DFT results

Crystal & Case & Method & Remark & Quadrupole coupling C_Q of ¹¹⁵In [MHz] & Field-gradient asymmetry η \\
\hline
melt-quenched amorphous InGaZnO4 (quench rate 270 K/ps) & In atom (bonded to 6 O; 2.08 Å from the defect) at an O vacancy holding one H (charge +1; as H on metal; the missing O was bonded to 1 In, 1 Ga and 2 Zn; nearest metals Ga at 1.9 Å, Zn at 2.0 Å, In at 2.1 Å, Zn at 2.6 Å and Ga at 3.5 Å) & DFT (r2SCAN) & such values missed their lab check, which had only other elements; a learned potential made the glass & 272 & 0.84 \\